α-aluminum oxide, native oxygen interstitial (O_i), charge +1, C1 symmetry, local vibrational mode: the only one, mainly a stretch of O-O by r²SCAN → kinetic energy distribution (KED) fraction for the O atom in the defect 0.48, mode kinetic energy fraction on O at 1.36 Å from the defect's O 0.46, tilt of the defect O atom's oscillation direction away from the c-axis 89 degrees